DFT results

amorphous SiO2 with 4.1 OH per nm², reaction O-[C5H13O2Si]* + RuCp2 → O-Ru(C5H5)* + [C5H13O2Si]C5H5 (RuCp2 = bis(cyclopentadienyl)ruthenium) at a full inhibitor layer of trimethoxy(propyl)silane (bound by Si(nPr)(OMe)3 + H* → SiC5H13O2* + CH4O; 2.8 per nm²), 1.45 nm² cell / r²SCAN+rVV10 (remark: not checked against measurements; from a constrained structure, not a true saddle; one patch of a glass that a learned potential made; the slab has a lower form) / transition-state level, with the zero of energy at the separated reactants 4.79 eV / activation energy from the adsorbed state 5.30 eV
TiCpCl3 adsorbed on N/Ti-terminated TiN(100) / RPBE//rev-vdW-DF2 (remark: the same calculation in rev-vdW-DF2 missed its lab check on binding energies) / harmonic Gibbs free energy of adsorption at 10 Pa and 200 °C 0.52 eV / harmonic Gibbs free energy of adsorption at 10 Pa and 300 °C 0.79 eV / harmonic Gibbs free energy of adsorption at 10 Pa and 400 °C 1.05 eV
bixbyite In2O3 in Ia-3, Ca on In's site, charge 0, spin 1/2, on the In site with 6 O at a mean 2.18 Å, about C1 symmetry, nucleus: O with 2 In at 2.16 to 2.23 Å and 1 Ca at 2.42 Å, with the most spin / DD-PBE0 on HSE06 geometries (remark: a lower, rearranged state exists) / ¹⁷O hyperfine coupling (A_xx + A_yy + A_zz)/3 -38.1 MHz / uniaxial hyperfine constant b of the oxygen-17 nucleus (A∥ = a + 2b) -115 MHz / ¹⁷O quadrupolar coupling constant C_Q -13.5 MHz / atomic spin population (Voronoi partitioning) 0.766 electrons
reaction Ru(EtCp)2* → Ru(EtCp)* + (EtCp)* on Ru(0001) precovered with 0.6 (EtCp) per nm², 1.59 nm² cell / rev-vdW-DF2 (remark: this method missed its lab check on clean surfaces' barriers; any barrier to entering the layer is left out; DFT didn't follow the whole path) / E_TS relative to the gas-phase reactant 0.09 eV
IrAl in Pm3̄m, no. 221, unsupported 0.64-nm-thick nanosheet with (110) faces, made, 3 atomic layers, with 7.9 N atoms/nm² adsorbed in an ordered layer on the top face, 300 K, current along [001] / PBEsol + non-self-consistent spin-orbit coupling on rescaled r²SCAN geometries (remark: not checked against measurements) / width-normalised Sharvin conductance G_Sh/W 7.14 G₀/nm / area-specific ballistic conductance G_bal/A 0.872 ×10¹⁵ S/m² / per-area ballistic conductance ratio (G/A)/(G/A)_bulk 2.68 / σ/σ_bulk (same constant τ) 1.85 / G_bal/G_bal,clean along the same crystal direction 0.835
gas-phase electron-impact dissociative ionization IrBr(CO)₂ + e⁻ → CO⁺ + IrBr(CO) + 2e⁻ / ωB97M-V//ωB97X-D3(BJ) (remark: not checked against measurements; includes a large, rough spin-orbit shift) / thermodynamic threshold energy at 0 K 16.45 eV
Co in P6₃/mmc, no. 194, ruthenium on the cobalt site at the prism-plane a-type edge dislocation, Burgers vector 1/3⟨11-20⟩, line along [0001], glide plane (1-100), one defect per 8.2 Å of line / RPBE / nearest-neighbor distance of Ru at the dislocation core 2.5 angstrom / Löwdin charge on Ru at the dislocation core -0.20 e / Hirshfeld magnetic moment of Ru at the dislocation core 1.05 μ_B / lowest-energy site to core center distance 1.4 angstrom / percentage excess in Voronoi volume at its preferred site in the pristine core 18.3 %
Cu₂O(100) with bridging OH at an areal density of 5.6/nm², standing in for copper's native oxide, reaction HfCl4 → HfCl3* + Cl* (with one of the surface's OH pulled off it and onto the Hf), 1.43 nm² cell, gas at 10 Pa / transition-state theory on optB88-vdW//r²SCAN+rVV10 (remark: r2SCAN+rVV10 missed its lab check on sticking probabilities; a lower path may exist) / log10 of the rate constant from the adsorbed state in s⁻¹ at 250 °C 7.9
Ti(CH3)2Cp adsorbed on Si/Ti-terminated C54-TiSi2(131) (axes a < b < c) / rev-vdW-DF2 / sum of net atomic Bader charges over the adsorbate -0.47 e / adsorption-induced work function shift Δφ for a surface area of 1.11 nm² per adsorbate -0.72 eV / highest harmonic vibrational frequency of the adsorbate 3146 1/cm
Si₀.₅Ge₀.₅(100)-2×1 with one Cl saturating the dangling bond of each dimer atom, etch step (*Ge)2(*SiCl)GeCl + HCl(g) → (*Ge)2GeCl2 + *SiHCl (HCl breaking the Ge-Si dimer bond), at the Ge that starts bonded to Cl at 2.16, Ge at 2.44, Ge at 2.45 and Si at 2.47 Å, whose 2.47 Å bond breaks, 1.22 nm² cell / r²SCAN+rVV10 (remark: one random arrangement of the alloy) / zero-point contribution to the activation barrier measured from the adsorbed reactant -0.06 eV / ZPE correction to E_TS (referenced to the separated reactants) -0.03 eV / ZPE correction to the reactant adsorption energy 0.03 eV / ΔZPE_rxn (separated reactants → product) 0.07 eV
fcc Rh, substitutional Cu (Cu_Rh) / GGA-PBEsol (remark: this method missed its lab check) / triply degenerate eigenvalue of the elastic dipole tensor (> 0 for dilatation of the crystal) -2.7 eV
gaseous Zr(NH2)(NMe2), name: amido(dimethylamido)zirconium / r²SCAN-D4//ωB97X-D3(BJ) (remark: not checked against measurements) / anion VDE 0.34 eV
gaseous WCpH⁺, quartet, cation of: (cyclopentadienyl)hydridotungsten / ωB97X-D3(BJ) / net Hirshfeld charge on the W atom 0.69 e / Hirshfeld fragment charge of Cp 0.42 e / partial charge (Hirshfeld) of the lone H on central W -0.11 e / Hirshfeld ρ_s(W) 2.69 / Hirshfeld spin population on the Cp ligand 0.29 / net Hirshfeld spin population at the lone H ligand of the central W 0.02
polar o-Hf₀.₅Zr₀.₅O₂ with 6.25% of the cations replaced by Sc and 1.56% of the O sites left vacant as compensation, clamped to the polar phase's (111) plane at +1% biaxial strain, in its own lowest orientation, one quasi-random Hf15Zr15Sc2O63 cell / HSE06 on r²SCAN+rVV10 geometries (remark: not checked against measurements) / ΔE vs. polar Pca21 film 0.0 meV per formula unit
bare GaAs(110) surface, C atom (bonded to 2 H, O and C) of intact adsorbed EtOH, coverage 0.74 per nm² / PBEsol ΔSCF on r²SCAN+rVV10 geometries (remark: not checked against measurements; less sure, as electrons probably drifted into a level that the hole pulls down) / core-level C 1s binding-energy shift (relative to C bonded to 2 H, O and C in gaseous EtOH) -0.51 eV
Si-substituted ZrO₂ with the tetragonal P42/nmc structure and an Si cation fraction of 12.5%, stress-free, one quasi-random Zr28Si4O64 cell / HSE06 hybrid DFT (remark: not checked against measurements; the tetragonal cell is distorted, and is tetragonal only on average) / mean optical dielectric constant 4.49
(2×1) Si(100) with Cl on every dimer atom, one each, etch step (*Si)SiCl3 + Cl2(g) → *SiCl + SiCl4(g) (Cl2 breaking the last Si-Si back bond; once the site has reacted with 2 Cl2; Ge in place of one of the site's Si neighbours), 1.18 nm² cell / r²SCAN+rVV10 (remark: includes the strain of a crowded layer) / ZPE(separated products) − ZPE(separated reactants) 0.05 eV
aqueous conversion of [HfCl3(H2O)5]⁺ (dodecahedral, singlet) to [HfCl3(H2O)3]⁺ (octahedral, singlet), balanced by liquid water / LC-ωPBE-D3(BJ)/SMD//B3LYP-D4 with no outer waters (remark: not checked against measurements) / standard Gibbs energy change at 25 °C -17.3 kJ mol⁻¹
amorphous Si3N4 with 4.3 F and 4.3 NH per nm², reaction N-H* + MoCl5 → N-MoCl4* + HCl, 1.16 nm² cell / optB88-vdW//r²SCAN+rVV10 (remark: r2SCAN+rVV10 missed its lab check on barriers; its edge-sharing tetrahedra may be unusually reactive; one patch of a glass that a learned potential made; the slab has a lower form) / activation energy from the adsorbed state 0.91 eV / transition-state level, with the zero of energy at the separated reactants -0.12 eV
a-InGaZnO (In:Ga:Zn = 4:1:1), O atom (bonded to 2 In and 1 Ga at 1.82 to 2.17 Å), defect-free, quenched sample 3 / HSE06 on r²SCAN geometries (remark: such values missed their lab check; a learned potential made the glass) / C_Q (e²qQ/h) of ¹⁷O 5.49 MHz
the gas-phase reaction IrCp(CO)(NCMe) → IrCp(NCMe) + CO, NCMe: acetonitrile / a collision-limit estimate on ωB97M-V//PBE0-D3(BJ) (remark: not checked against measurements) / log10 of the upper limit to the high-pressure-limit rate constant (s⁻¹) at 200 °C -9.2 / log10 of the upper limit to the high-pressure-limit rate constant (s⁻¹) at 300 °C -4.4 / log10 of the upper limit to the high-pressure-limit rate constant (s⁻¹) at 400 °C -0.9
Ni(CH3CH(CH3)NC(CH3)NC(CH3)CH3)(iPr-amd) adsorbed on Ni-terminated δ-Ni2Si(100) (axes b < a < c), iPr-amd: N,N'-diisopropylacetamidinate / optB88-vdW//rev-vdW-DF2 (remark: the same calculation in rev-vdW-DF2 missed its lab check; some starts fell apart, so it may be short-lived) / formation energy w.r.t. Ni(s) + CH₄(g) + NH₃(g) + H₂(g) 10.94 eV
Al₃Sc in Pm3̄m, no. 221, scandium on the aluminum sublattice at an SISF on (111), with a shift of 1/3[-1-12] / r2SCAN meta-GGA (remark: not checked against measurements) / E_seg at the site nearest the fault plane, negative for binding -0.120 eV / ΔE_seg (most favorable site near the fault, negative = segregation favored) -0.171 eV / change in fault energy per 1% of sites, estimated for a dilute random solid solution -15.9 mJ/m²
hydrogen interstitial (H_i) in amorphous Ga-Zn oxide with Ga:Zn = 1:1, 162-atom sample no. 5 / HISS + transition-state theory with r²SCAN prefactors (remark: a learned potential made the glass; the activation energy is too high, to judge by measurements) / trap-limited defect diffusivity at 100 °C as log10(D in cm²/s), E_F at the CBM, trapping in charge state -1 -22.5 / trap-limited defect diffusivity at 200 °C as log10(D in cm²/s), E_F at the CBM, trapping in charge state -1 -17.9 / trap-limited defect diffusivity at 300 °C as log10(D in cm²/s), E_F at the CBM, trapping in charge state -1 -14.8 / trap-limited defect diffusivity at 400 °C as log10(D in cm²/s), E_F at the CBM, trapping in charge state -1 -12.6
TaSi₂ in P6₂22, no. 180, Ni interstitial migration / r2SCAN meta-GGA / magnetic moment of Ni at the transition state 0.0 μ_B / defect relaxation volume in the saddle-point configuration 14.5 Å³ / d_min(Ni-Si) at the TS 2.05 angstrom / d_min(Ni-Ta) at the TS 2.49 angstrom
the gas-phase dissociation MoO2(NEt2) → MoO(NEt2) + O / r²SCAN-D4//ωB97X-D3(BJ) (remark: not checked against measurements) / bond dissociation energy D_0 6.80 eV
gas-phase reaction between Si₂H₆ and atomic H yielding SiH₃SiH₂ and H₂ by abstraction / ωB97X-D3(BJ) / Δ‡S at 298 K and 1 bar (doublet PES, referenced to separated reactants) -73.0 J/(mol K) / zero-point energy of the doublet transition state relative to the separated reactants -2.8 kJ mol⁻¹
isolated Cu adatom on a 1T-SnS₂ monolayer / transition-state theory on rev-vdW-DF2 with r²SCAN+rVV10's prefactor (remark: the same calculation in r2SCAN+rVV10 missed its lab check on barriers) / hopping rate per path in the easiest direction at 25 °C 3100 s⁻¹ / hopping rate per path in the easiest direction at 100 °C 240000 s⁻¹ / hopping rate per path in the easiest direction at 250 °C 3.3e+07 s⁻¹ / hopping rate per path in the easiest direction at 400 °C 5.2e+08 s⁻¹
melt-quenched amorphous InGaZnO₄ (quench rate 3 K/ps), In atom (bonded to 5 O; to 4 O without the defect; 3.37 Å from the defect) at an O vacancy (charge +2; the missing O was bonded to 2 In and 1 Zn; nearest metals In at 2.2 Å, Zn at 2.5 Å, Ga at 2.9 Å, In at 3.4 Å and Zn at 3.5 Å) / r2SCAN meta-GGA (remark: such values missed their lab check, which had only other elements; a learned potential made the glass; the sign means little, as η is near 1) / QCC C_Q for In-115 -304 MHz / electric field gradient asymmetry parameter 0.98
oxygen vacancy with incorporated fluorine near the interface of amorphous SiO₂ on amorphous InGaZnO₄, model 2, 1.8 Å into the amorphous SiO2 from interface 2 / HISS (remark: one site in one model; shallow levels aren't counted) / only stable charge state within the gap of amorphous InGaZnO₄ 1 e
hydroxylated wurtzite ZnO(0001) with 5.6×10¹⁴ cm⁻² bridging OH groups, reaction O-ZnEt* + N2O → O-Zn(OEt)* + N2 (oxidant's insertion; following O-H* + ZnEt2 → O-ZnEt* + C2H6; the grafted Zn is bonded to one O and one OH of the surface), 1.08 nm² cell / transition-state theory on HSE06-D3(BJ)//r²SCAN+rVV10 (remark: not checked against measurements; a structure isn't fully relaxed; the polar slab has an unscreened field) / log10 of the surface reaction rate constant in s⁻¹, starting from the adsorbed state, at 300 °C -3.7 / log10 of the surface reaction rate constant in s⁻¹, starting from the adsorbed state, at 400 °C -1.2
gaseous 1,4-C6H4(NH2)2, name: 1,4-diaminobenzene / binary-encounter-Bethe (BEB) theory on Hartree-Fock orbitals with an ωB97M-V threshold / total electron-impact ionization cross section at the peak 17.4 Å²